First-principles data

According to HSE03, Hf3TaRu2 [P4/mmm] has a density of states within about 0.4 eV of the Fermi energy of 0.527 states/eV per atom. According to GGA-PBEsol, the (110) Mg2Pd3Zn surface [No. 123] (thickness t = 4.2 Å) has a surface formation energy of 1.36 J/m^2. At the PET-OMat-S (machine-learned potential) level, BaTlSb [P63mc] shows a Voigt–Reuss–Hill shear modulus of 14.42 GPa, a Hill Young's modulus EH of 36.32 GPa, a C11 of 40.58 GPa, a C12 of 15.04 GPa, a C13 of 17.54 GPa and a C33 of 45.56 GPa. At the r²SCAN level, a (010)-oriented slab of CN (approximately 11 Å thick) shows a work function Φ of 4.22 eV. At the HSE06+D3(BJ) level, a neutral native Ti interstitial in HfSe8Te2Ti4 [No. 164] (relative to the pure elements, supercell of 45 atoms) (remark: doubtful: it includes the strain energy of another functional's geometry) shows a formation enthalpy of -1.28 eV. At the r²SCAN level, the (11-20) AgCoCu5 surface [No. 160] (thickness t = 5.2 Å) (remark: doubtful) shows a density of states within about 0.2 eV of the Fermi energy of 0.356 states/eV per atom and a spin polarization near the Fermi level of -19.46 %. At the GGA-PBEsol level, a (010)-oriented slab of MgPPd3 (≈8-Å-thick layer with the outermost Mg substituted by Hg, indices in the ordered crystal's lattice basis) shows a density of states within about 0.2 eV of the Fermi energy of 0.567 states/eV per atom. At the sX-LDA level, the (11-20) surface of CsBiSTe [R3m] (13.0 Å film) shows a calculated band-gap energy of 1.96 eV. At the GGA-PBEsol level, Nb3W [No. 166] shows a Debye characteristic temperature from elastic data of 247.6 K. At the r²SCAN level, PbAl2S4 [P4/nbm] shows a reciprocal of the direction-averaged inverse hole effective mass of 0.446 m0. According to r²SCAN+rVV10, the (100) GaInO6W surface [No. 113] (thickness t = 9.4 Å) has an electron affinity χ of 5.64 eV. At the LDA level, Mg6S4SeTe [No. 1] (remark: doubtful: it includes the strain energy of another functional's geometry) shows a formation energy of -1.35 eV atom⁻¹. According to HISS, the (11-20) BiCl6CoTl surface [No. 149] (thickness t = 10.0 Å) has a magnetic moment of 0.33 μB per atom. At the HSE level, the (100) surface of FrNaH2 [P4/nmm] (13.5 Å film) shows an extent of the slab's atomic coordinates along the surface normal of 11.53 Å and a shortest interatomic distance d_min of 2.206 Å. According to r²SCAN, Zn on the Sn site (next to 2 Ag and 5 Au) in AgAu7In6Sn2 [No. 25] (1/4 substitution) has a density of states within about 0.4 eV of the Fermi energy of 0.301 states/eV per atom. According to LDA, BiCa2Sb [No. 160] has a density of states within about 0.2 eV of the Fermi energy of 0.191 states/eV per atom and an average band velocity magnitude at EF of 2.831 10⁵ m/s.